Task: estimate the PBE result for VOF3 (space group Pnc2) (-0.75% biaxial strain in the (100) plane) (remark: doubtful).
Answer: electron band mass 5.36 m0

Task: estimate the PBEsol result for SnGe₂O₆ (space group C2) (-1% biaxial strain in the (010) plane).
Answer: electron band mass 0.37 m0

Q: What does revPBE give for Y2Sc2GaN5 (space group Cm)?
A: The electron band mass is 0.33 m0.

Q: What does PBE give for LaYSc₂O₆ (space group P-3m1)?
A: The electron band mass is 0.98 m0.

Measurements on unstrained SiC (phase not stated) find an electron mass of 0.6 m_e (mean value).
Task: estimate the GFN1-xTB (tight binding) result for 8H-SiC (-0.8% biaxial strain in the (10-10) plane).
Answer: electron band mass 0.52 m0

Q: What does PBEsol give for Ge3Si3N8 (space group R-3m)?
A: The electron band mass is 0.33 m0.

Q: What does LDA give for In₃P₂As (space group Imm2) (remark: doubtful: the gap is so narrow that the bands may be inverted)?
A: The electron band mass is 0.02 m0.

Task: estimate the LDA result for SrGeO₃ (space group R32) (at 5 GPa).
Answer: electron band mass 0.34 m0

Task: estimate the PBE result for YHF₂ (space group P4/mmm).
Answer: electron band mass 1.87 m0

Q: What does GFN1-xTB (tight binding) give for WMoS3Se (space group P3m1) (+2.4% biaxial strain in the (0001) plane, other dimensions held) (remark: doubtful: it relaxed to a cell whose proportions differ from the given one's by over 8%)?
A: The electron band mass is 0.88 m0.

Q: What does revPBE give for InGaAlN3 (space group Cm) (+1.2% biaxial strain in the (010) plane)?
A: The electron band mass is 0.15 m0.

Q: What does LDA give for Mg₂ZnO₃ (space group P-3m1)?
A: The electron band mass is 0.33 m0.

Q: What does LDA give for MgPbGe₂N₄ (space group Cm)?
A: The electron band mass is 0.55 m0.

Q: What does r²SCAN give for Mg₅Hg₂SeTe₆ (space group Imm2)?
A: The electron band mass is 0.17 m0.

When GaP (F-43m) is measured, the electron mass is 0.35 m_e (298 K).
Task: estimate the PBEsol result for wurtzite GaP (space group P63mc).
Answer: electron band mass 0.18 m0

Q: What does GLLB-SC give for Cd₃ZnSe₂Te₂ (space group Cm) (-3% uniaxial strain along [001])?
A: The electron band mass is 0.09 m0.

Task: estimate the PBE result for Hf₃ZrO₈ (space group Amm2).
Answer: electron band mass 0.92 m0

Q: What does PBEsol give for MgZn5O6 (space group R3) (-1.5% biaxial strain in the (10-10) plane)?
A: The electron band mass is 0.19 m0.

Task: estimate the r²SCAN result for Ba₄Hf₃ZrS₁₂ (space group P-1) (-2% uniaxial strain along [001]) (remark: doubtful: the result may have an error that comes from the set-up or the analysis).
Answer: electron band mass 0.35 m0

Task: estimate the mBJ result for Li₂MnV₃O₈ (space group R3m) (at 8 GPa) (remark: doubtful).
Answer: electron band mass 1.30 m0

Q: What does r²SCAN give for RbPF₆ (space group R-3)?
A: The electron band mass is 0.57 m0.

Task: estimate the PBE result for Li₂TaNbO₆ (space group R3) (+0.8% uniaxial strain along [0001]) (remark: doubtful).
Answer: electron band mass 1.41 m0

Q: What does r²SCAN give for In₂AlN₃ (space group P-3m1) (at 8 GPa)?
A: The electron band mass is 0.18 m0.

Q: What does PBE give for Cs4PbCl6 (space group R-3c)?
A: The electron band mass is 1.21 m0.